First-principles data

TiNbTa₄Ni₂Al₁₆ (space group Fmm2, No. 42)
functional: SOGGA
remark: doubtful: it includes the strain energy of another functional's geometry
ΔE_mix vs. Fmmm TiTa₂NiAl₈ and Fmmm NbTa₂NiAl₈: 0.803 meV atom⁻¹